Simulation summary

[HSE] Tb2O2Te (I4/mmm) (remark: 4f levels left out): calculated band-gap energy = 1.8 eV
[r²SCAN] K1 P1 S4 Zn1 (P21/m, #11): r²SCAN bandgap excluding SOC = 2.44 eV
[r2SCAN+rVV10] Bi2 Eu2 O1 Sr2 (I4/mmm, #139): DOS(EF) = 0.066 per eV per atom
[r2SCAN+rVV10] La5GaBi2 (Pbam): atomic volume = 33 Å^3/atom
[HSE] ordered Y4Sn2.5Ge0.5 (I-4, #82): calculated band-gap energy = 0.0 eV
[r2SCAN+rVV10] NaAgS5 (P2/c): me* = 0.64 m0
[r2SCAN+rVV10] Nb3 S8 V1 (R-3m, #166): Drude plasma frequency = 1.93 eV, rms Fermi velocity ⟨v_F²⟩^(1/2) = 2.65 ×10⁵ m/s, product of electrical resistivity ρ and carrier mean free path λ = 38.0 ×10⁻¹⁶ Ω m², lowest free-carrier plasma energy = 0.62 eV, largest intraband plasma frequency = 2.32 eV, ρ0λ along the best axis = 26.5 ×10⁻¹⁶ Ω m²
[r²SCAN] Ag3O2(SeO4) (Cmc21): mean Bader charge on silver atoms = 1.01 e, mean Bader charge on selenium atoms = 2.90 e, mean Bader charge on oxygen atoms = -0.99 e
[r²SCAN] Ba1 O6 Pa1 Ta1 (P-31c, #163): E_form = -3.5 eV atom⁻¹
[r²SCAN] Ag2 F6 Pd1 (P-31m, #162): shear modulus μ = 11.0 GPa, Young's modulus E = 31.4 GPa, Poisson's ratio = 0.43, crystallographic density Dx = 5.68 g/cm3, bulk modulus under hydrostatic loading = 76.4 GPa, universal elastic anisotropy index = 5.1
[r²SCAN] Ca2 Cu2 Zn15 (R-3m, #166): width of the hyperbolic region = 0.00 eV, absorptive part ε2 of the interband dielectric function averaged from 800 to 2500 nm = 57
[r2SCAN+rVV10] LaZrSb (I4/mmm): Drude plasma frequency = 2.66 eV, rms Fermi velocity ⟨v_F²⟩^(1/2) = 3.12 ×10⁵ m/s, product of electrical resistivity ρ and carrier mean free path λ = 24.6 ×10⁻¹⁶ Ω m², lowest free-carrier plasma energy = 1.22 eV, largest intraband plasma frequency = 3.14 eV, ρ0λ along the best axis = 17.7 ×10⁻¹⁶ Ω m²
[r²SCAN] Bi1 O8 Sc2 Te1 (Cmmm, #65): CIE 1976 lightness = 43, color coordinate a* = 3, CIE b* = -10, chroma C* = 10
[r2SCAN+rVV10] GdScH2Br4 (P-6m2): mean Bader basin volume V_Bader of Gd = 15.2 Å3, mean Bader basin volume V_Bader of Sc = 10.4 Å3, mean Bader basin volume V_Bader of H = 7.0 Å3, mean Bader basin volume V_Bader of Br = 32.0 Å3
[r²SCAN] O14 Rb3 V5 (P31m, #157): K0 = 42 GPa
[r²SCAN] Al1 Ga2 La8 (Immm, #71): interband ε2 at 0.5 eV = 100, interband ε2 at 0.75 eV = 58, interband ε2 at 1 eV = 48, interband ε2 at 1.25 eV = 43, interband ε2 at 1.5 eV = 38, interband ε2 at 2 eV = 24
[r²SCAN] Na3Tl(NO3)4 (R32): Vzz at the Na nucleus = -0.22 ×10²¹ V/m², ηQ(Na) = 0.62, Na quadrupolar coupling magnitude = 0.546 MHz, highest nuclear quadrupole resonance frequency of sodium = 0.290 MHz, Vzz at the Tl nucleus = -5.64 ×10²¹ V/m², ηQ(Tl) = 0.00
[r2SCAN+rVV10] Cl6 K4 Mg1 (R-3c, #167): me* = 0.45 m0
[r2SCAN shifted to the HSE06 gap] SmN (Fm-3m): direct absorption coefficient at 589 nm = 23 per μm, ideal solar cell efficiency for a 0.5 μm thick absorber with direct absorption only = 18.1 %
[r2SCAN+rVV10] As2 Cs1 S7 Y1 (C2, #5): sulfur 3p occupation number per atom = 4.6, VBM-referenced center of mass of the occupied S 3p partial DOS = -1.75 eV
[r²SCAN] CaRuRhSi2 (I-4m2): mean Bader basin volume V_Bader of Ca = 12.8 Å3, mean Bader basin volume V_Bader of Ru = 20.4 Å3, mean Bader basin volume V_Bader of Rh = 20.3 Å3, mean Bader basin volume V_Bader of Si = 15.1 Å3
[r²SCAN] ScTa3C4 (Cmmm): Drude plasma frequency = 5.77 eV, rms Fermi velocity ⟨v_F²⟩^(1/2) = 7.50 ×10⁵ m/s, product of electrical resistivity ρ and carrier mean free path λ = 11.6 ×10⁻¹⁶ Ω m², lowest free-carrier plasma energy = 5.40 eV, largest intraband plasma frequency = 5.98 eV, ρ0λ along the best axis = 10.6 ×10⁻¹⁶ Ω m²
[r²SCAN] B4 Ba1 F2 O6 (Cc, #9): nearest-neighbour B–O distance = 1.35 Å, nearest-neighbour B–F distance = 1.45 Å, nearest-neighbour Ba–F distance = 2.65 Å
[r²SCAN] In1 La2 Zn6 (P-3m1, #164): indium 5s occupation number per atom = 1.4, indium 5s band centre (filled states only, Fermi level at zero) = -5.84 eV, indium 5p occupation number per atom = 2.9, indium 5p band centre (filled states only, Fermi level at zero) = -2.40 eV
[r²SCAN] SrY2InO (P4/mmm): bare Drude plasma energy = 2.96 eV, unscreened plasma energy (minimum over polarisation directions) = 2.44 eV, lowest plasmon energy = 0.66 eV, energy width of the transparent range above the plasmon = 0.01 eV, localized surface plasmon resonance quality factor −ε1/ε2 at 633 nm = 0.19, solar energy absorption of an opaque layer = 48 %
[r²SCAN] LaY2RhAl3Si2 (Amm2): interband ε2 at 3 eV = 16, interband ε2 at 5 eV = 9.2
[r2SCAN+rVV10] C24H30Cl2N6Pd (P-1, #2): electron effective mass for density of states calculations = 16 m0, conduction-band effective DOS at 300 K = 1.6e+21 cm⁻³, splitting between the lowest and second-lowest conduction bands = 0.36 eV, hole effective mass = 18 m0, hole DOS mass mdh = 16 m0, NV (300 K) = 1.5e+21 cm⁻³
[r²SCAN] Ga2 O5 Pb1 (Cmcm, #63): c-axis electron effective mass = 0.19 m0, electron effective mass along b = 0.26 m0, electron effective mass along the a axis = 0.27 m0
[r²SCAN] As1 La1 Rh1 (P-6m2, #187): E_form = -1.3 eV atom⁻¹
[r2SCAN+U] Cr15 Ni1 O24 (R3, #146): net magnetization = 0.1 Bohr magnetons per atom
[r²SCAN] H1 P1 U1 (P-6m2, #187): D(EF) with spin-orbit interaction = 0.19 per eV per atom
[r²SCAN] Eu4 F10 Rb1 (I4/mmm, #139), europium-151 Mössbauer spectra: average Mössbauer isomer shift (IS) referenced to EuF3 = -11.1 mm/s